{"compound": "Al1 As1 Ga3 N2 Sb1", "space_group": "Pmm2, No. 25", "method": "HSE06", "V/N [Å³/atom]": 17.3}
{"compound": "Cu1 Ga1 La1 Ni1", "space_group": "R3m, No. 160", "method": "HSE03", "remark": "without LO-TO splitting", "highest Γ-point phonon frequency [cm^-1]": 217}